Calculated properties

Within DD-RSH-CAM, Ta on Hf's site in HfSiO4 (space group I41/amd) (remark: this method missed its lab check) is found to have a highest stable charge state of 1 e and a lowest stable charge state of -1 e.

Within r2SCAN+rVV10 on rescaled rev-vdW-DF2 geometries, substitutional Ag on one Al site 1.1 Å below the Al-terminated Al3Ti(110) surface (remark: the same calculation in rev-vdW-DF2 missed its lab check on pure metals) is found to have a formation energy of substitutional Ag on the Al site (referenced to the elemental solids) of 1.17 eV and an energy change on moving the impurity to this site from an equivalent site 4.0 Å below the surface of -0.44 eV.

Within HSE06 on r2SCAN geometries, an O atom (bonded to 3 In and 1 Zn; 3.00 Å from the defect) at interstitial H (charge +1; as a hydroxyl; nearest metals Ga at 2.3 Å, Zn at 2.5 Å, In at 2.5 Å, Ga at 2.6 Å and Zn at 2.9 Å) in amorphous phase of In-Ga-Zn-O with 2:1:2 cation stoichiometry (remark: such values missed their lab check; a learned potential made the glass) is found to have a nuclear quadrupole coupling constant C_Q of ¹⁷O of 2.11 MHz.

Within DFT (r2SCAN), the fluorine-on-oxygen substitutional defect in amorphous indium-gallium-zinc oxide (In:Ga:Zn molar ratio of 5:1:3) (threefold O site in the pristine host, with Ga at 1.85 Å and Zn at 1.94 and 1.95 Å) (remark: a learned potential made the glass; not checked against measurements; one site in one model) is found to have a reaction energy ΔE for V_O (charge 0) + ½F2 → filled site (charge +1) with E_F at the conduction band minimum (negative if favourable) of -4.85 eV and a reaction energy ΔE for V_O (charge +2) + ½F2 → filled site (charge +1) with E_F at the conduction band minimum (negative if favourable) of -4.33 eV.

Within PBE0-D3(BJ)/SMD//B3LYP-D4 with no outer waters, the aqueous-phase complexation reaction Ti(OH)4(H2O)2 + C2H6O2 ⇌ Ti(C2H5O2)(OH)3 + 3 H2O (ligand, in any protonation state: ethylene glycol) (remark: not checked against measurements, and ωB97M-V/SMD's mean absolute error on binding constants is 8.1 log units) is found to have a logarithm of the equilibrium constant (log_10 K) at 25 °C of 6.0.

Within CCSD(T)//ωB97X-D3(BJ), the gas-phase dissociation MoOCl(OEt) → MoOCl + OEt (remark: not checked against measurements; some of this molecule's thresholds have a large triples correction; a structure keeps a stray imaginary mode) is found to have an energy required to break the bond at T = 0 K of 4.18 eV.

Within r2SCAN+rVV10, CF4 on Si-CH3-terminated α-cristobalite SiO2(101) (4.9 Si-CH3 per nm²) (coverage 0.61 × 10¹⁴ cm⁻², molecular state) is found to have a total Bader charge summed over the adsorbate atoms, net of nuclear charge of -0.02 e and an adsorbate-induced shift of the vacuum level of 0.02 eV.

hafnium ruthenium silicide (HfRuSi) (space group #46) (r2SCAN cell and atomic positions, with b > a > c) was studied in DFT (r2SCAN), where its (ρ₀λ)_a, constant mean free path equals 14.3 ×10⁻¹⁶ Ω m², its ρλ along the b axis at constant λ equals 78.4 ×10⁻¹⁶ Ω m², its product of bulk resistivity and electron mean free path for current along c, with constant mean free path equals 60.0 ×10⁻¹⁶ Ω m² and its ρλ product (constant mean free path, from the direction-averaged conductivity) equals 30.2 ×10⁻¹⁶ Ω m².

the gas-phase dissociative electron attachment e⁻ + Mo(MeCp)(CO)2(NO) → Mo(CO)2(NO) + MeCp⁻ was studied in B2GP-PLYP-D3(BJ)//ωB97X-D3(BJ) (remark: not checked against measurements; the double hybrid and the other functionals disagree; spin-contaminated), where its thermodynamic energy threshold E_thr at 0 K equals 4.39 eV.

the reaction Ru(CH2CHCHCH)(PhEt)* → Ru(PhEt)* + CH2CHCHCH* on Ru(10-11) (PhEt: ethylbenzene) was studied in optB88-vdW//rev-vdW-DF2 (remark: this method puts whole depositions too far uphill), where its reaction energy relative to isolated adsorbed species, without coadsorbate interactions equals -0.45 eV.

The band of the C-H stretch of CH3 bonded to N (the 2nd highest in wavenumber of 3 such; 3 modes per cell) at the reacting site after the step N-H* + SiMe2(NMe2)2 → N-SiMe(NMe2)2* + CH4 on β-Si3N4(0001) with 6.0 NH2 and 6.0 NH per nm² (1.5 nm² cell) was studied in r2SCAN+rVV10 (remark: the product may have lower forms), where its mean length of the bonds involved in the stretch equals 1.100 angstrom and its k_∥ (Cartesian, interatomic, along the bond) equals 27.6 eV/Å².

Within DD-PBE0, N_O in a-In2O3 (at an O position whose bonds to In were 2.10, 2.18, 2.21 and 2.22 Å long before the defect was created) (remark: a learned potential made the glass; not checked against measurements, and a related check on crystals missed; one site in one model) is found to have a reaction energy ΔE for V_O (charge +2) + ½N2 → filled site (charge -1) with E_F at the conduction band minimum (negative if favourable) of 1.74 eV.

The band of the symmetric Mo-O stretch of O bonded to Mo and Zr (mixed with the skeletal bend at Zr bonded to seven O; one mode per cell) at the reacting site after the step O-H* + MoO2Cl2 → O-MoO2Cl* + HCl on hydroxylated monoclinic ZrO2(-111), with 4.5 bridging OH per nm² (1.3 nm² cell) was studied in DFT (PBEsol) (remark: not checked against measurements; the product may have lower forms; rough, from few k-points), where its IR intensity per cell summed over both in-plane directions equals 180 km/mol.

Within DD-PBE0, interstitial O in amorphous In-Zn oxide (In:Zn = 2:1) (at a site where it rests at charge 0 as a peroxide ion, with O bonded to In at 2.26 Å, In at 2.31 Å, In at 2.34 Å, and O bonded to In at 2.22 Å, In at 2.33 Å, Zn at 2.47 Å) (remark: a learned potential made the glass; not checked against measurements, and a related check on crystals missed; a single hole may be bound too weakly; one site in one model) is found to have a (-1/0) charge transition level below the CBM of 0.50 eV, a (-2/-1) charge transition level below the CBM of 1.32 eV, a (-1/0) charge transition level above the VBM of 2.11 eV and a (-2/-1) charge transition level above the VBM of 1.30 eV.

the elementary step CH3* + * → CH2* + H* on CoSi2(111) with Si termination was studied in optB88-vdW//rev-vdW-DF2 (remark: the same calculation in rev-vdW-DF2 missed its lab check), where its activation energy from the adsorbed reactant equals 0.83 eV.

An O atom (bonded to 3 Ga; 2.65 Å from the defect) at an O vacancy holding two H (charge +2; as one H on metal and a hydroxyl; the missing O was bonded to 4 Ga; nearest metals Ga at 1.8 Å, Ga at 2.1 Å, Ga at 2.2 Å, Ga at 2.4 Å and Ga at 3.3 Å) in amorphous Ga2O3 (a-Ga2O3) was studied in DFT (r2SCAN) (remark: not checked against measurements; a learned potential made the glass; without the cell's charged background, about 0.2 eV higher per unit of positive charge; with the core hole its sign may differ), where its O 1s BE shift (initial state only) vs. mean O BE of the defect-free film equals 0.36 eV and its O 1s binding energy shift in the initial-state approximation, relative to the same atom without the defect equals -0.06 eV.

Within PBEsol on r2SCAN geometries, one impact of a neutral 35 eV Ar atom on Si(100)-(2×1), with one Cl on each dimer atom (incident along the normal, aimed at a point 0.1 Å from the highest atom, which is Cl, on a line that passes 0.10 Å from Cl 1.9 Å above the top and 0.67 Å from Si at the top, slab at 0 K, at the moment of the greatest force on the projectile) (remark: not checked against measurements; one trajectory, not a mean) is found to have a relative potential energy (reference: substrate at rest, projectile far from the surface) of 17.86 eV.

Within B2GP-PLYP-D3(BJ)//ωB97X-D3(BJ), gaseous SeF (name: selenium monofluoride) (remark: not checked against measurements) is found to have an IP_vert of 9.83 eV, an adiabatic ionization potential of 9.75 eV, a vertical EA of 2.03 eV and an anion vertical detachment energy of 2.28 eV.

Within PBE0-D3(BJ)/SMD//B3LYP-D4, Si–H bond oxidation in Si(OH)3-H by aqueous peracetic acid (PAA) (3 more waters included explicitly, 1 mol dm⁻³ etchant, oxidation proceeds stepwise) (remark: this method missed its lab check; the change with temperature is unreliable) is found to have a log10 k (Eyring, per bond, k in s⁻¹, 80 °C, 1 M etchant) of -0.8.

the chlorine–cadmium neutral-atom pair in isolation (head-on impact, CM-frame energies, lowest electronic state obtained) was studied in scalar-relativistic r2SCAN (remark: not checked against measurements), where its apsis of the collision at 1 eV equals 1.829 angstrom, its apsis of the collision at 3 eV equals 1.736 angstrom, its apsis of the collision at 10 eV equals 1.557 angstrom, its apsis of the collision at 30 eV equals 1.327 angstrom, its apsis of the collision at 100 eV equals 1.041 angstrom and its apsis of the collision at 300 eV equals 0.806 angstrom.

aluminium oxide (space group #167) (corundum lattice, stretched along [2-1-10] with full lateral and shear relaxation) was studied in DFT (r2SCAN) (remark: not checked against measurements; in r2SCAN an instability sets in before the peak), where its engineering strain at the peak of the tensile stress–strain curve equals 17.5 %.

Within rev-vdW-DF2, the CH2N adsorbate on the Ni/Si-terminated NiSi(111) facet (remark: this method missed its lab check) is found to have a formation energy relative to CH4(g), NH3(g) and H2(g) of 0.53 eV.

rutile TiO2 with 1 Be for Ti and 2 interstitial H in 16 formula units (lowest arrangement found, stress-free, space group P1) was studied in DFT (PBEsol) (remark: not checked against measurements; the rutile cell is partly reconstructed; the rutile cell can't hold a distortion that may lower it), where its ω_min of the optical phonons at Γ (50-atom cell, nonanalytic term excluded) equals 63 cm-1 and its highest Γ-point optical phonon frequency (50-atom cell, without LO-TO splitting) equals 3232 cm-1.

Si dangling bond (Ge, O, Si back bonds) near the interface in HfO2/SiO2/Si0.75Ge0.25(001) strained to match Si (0.6 Å into the Si0.75Ge0.25 from interface 1, the upper (001) face of Si0.75Ge0.25 against SiO2, total charge 0, reaction: Si-H → bare Si + H in a nearby bond) was studied in r2SCAN + harmonic transition-state theory (remark: one path at one site in one model; only H's modes are counted; no tunnelling; the same calculation in HSE06 missed its lab check), where its k_H/k_D for the forward reaction at 125 °C equals 2.1, its k_H/k_D for the forward reaction at 400 °C equals 1.7, its H/D KIE for the reverse step at 125 °C equals 1.8 and its H/D KIE for the reverse step at 400 °C equals 1.5.

gaseous InCl2(NHtBu) (name: (tert-butylamido)dichloroindium) was studied in binary-encounter-Bethe (BEB) theory on Hartree-Fock orbitals with an ωB97M-V threshold (remark: not checked against measurements), where its total electron-impact ionization cross section at 10 eV equals 0.135 Å², its total electron-impact ionization cross section at 12 eV equals 0.423 Å², its total electron-impact ionization cross section at 15 eV equals 2.34 Å², its total electron-impact ionization cross section at 20 eV equals 7.24 Å², its total electron-impact ionization cross section at 30 eV equals 14.2 Å² and its total electron-impact ionization cross section at 50 eV equals 20.4 Å².

The reaction MoO2(acac)2 → C10H13MoO6* + H* (by C-H scission; MoO2(acac)2 = bis(acetylacetonato)dioxomolybdenum) at a full inhibitor layer of aniline (bound by aniline → C6H6N* + ½ H2; 2.6 per nm²), less one molecule per cell, on pristine Mo(110) (1.54 nm² surface unit cell, gas-phase pressure of 10 Pa) was studied in transition-state theory on optB88-vdW//r2SCAN+rVV10 (remark: not checked against measurements; assumes that the H is carried off; with estimated vibrations), where its log10 of the net rate per site in s⁻¹ at 150 °C, ignoring competing reactions equals -1.4, its log10 of the net rate per site in s⁻¹ at 250 °C, ignoring competing reactions equals 1.4 and its log10 of the net rate per site in s⁻¹ at 350 °C, ignoring competing reactions equals 3.2.

interstitial H near the interface of SiO2 on the polar faces of 4H-SiC (4.6 Å into the 4H-SiC from interface 1, the Si face, (0001), of 4H-SiC against SiO2, bonded to 1 C + 1 Si at charge +1, bonded to 3 Si at charge -1, Fermi level at the VBM of 4H-SiC, against H2 molecules) was studied in DFT (r2SCAN) (remark: one site in one model; not checked against measurements), where its defect formation energy E_f for q = +1 equals 0.91 eV and its defect formation energy E_f for q = 0 equals 2.74 eV.

Within RPBE, a 5-atom Ag cluster on Ti(0001) (unreacted with the surface) (remark: the same calculation in r2SCAN+rVV10 missed its lab check; the slab's magnetism may be an artefact) is found to have an energy of the heaped or upright form less the flat-lying form of 0.96 eV.

Within a collision-limit estimate on ωB97M(2)//PBE0-D3(BJ), the gas-phase reaction GaEt3(PMe3) → GaEt3 + PMe3 (remark: not checked against measurements) is found to have a log10 of an upper bound on the high-pressure rate constant in s⁻¹ at 200 °C of 10.1, a log10 of an upper bound on the high-pressure rate constant in s⁻¹ at 300 °C of 11.6 and a log10 of an upper bound on the high-pressure rate constant in s⁻¹ at 400 °C of 12.6.

Within scalar-relativistic ωB97M-V, the argon–thallium neutral-atom pair in isolation (lowest electronic state found, relative to the separated-atom limit) (remark: not checked against measurements; lacks spin-orbit coupling, which matters here) is found to have a pair interaction energy at an interatomic distance of 1 Å of 173.0 eV, a pair interaction energy at an interatomic distance of 1.1 Å of 116.1 eV, a pair interaction energy at an interatomic distance of 1.2 Å of 79.41 eV, a pair interaction energy at an interatomic distance of 1.3 Å of 54.88 eV, a pair interaction energy at an interatomic distance of 1.4 Å of 38.19 eV and a pair interaction energy at an interatomic distance of 1.5 Å of 26.72 eV.

interstitial C at the coincidence interface of Si-terminated NiSi2(111) with Ti-terminated TiN(111) (area per solute 0.88 nm², supercell with 7:12 surface cells, rotation angle 10.9°, in-plane strains in TiN of -2.8% and -2.8%) was studied in DFT (PBEsol) (remark: not checked against measurements; an idealized interface, with no sites tried inside the TiN), where its segregation energy of the most favorable segregation site, with respect to an interstitial site in bulk NiSi2 (negative for binding) equals -2.25 eV.

Within ωB97M-V//ωB97X-D3(BJ), the gas-phase EI fragmentation C2H3 + e⁻ → [CH2C]⁺ + H + 2e⁻ (parent molecule: vinyl radical) (remark: not checked against measurements) is found to have a thermodynamic energy threshold E_thr at 0 K of 14.46 eV.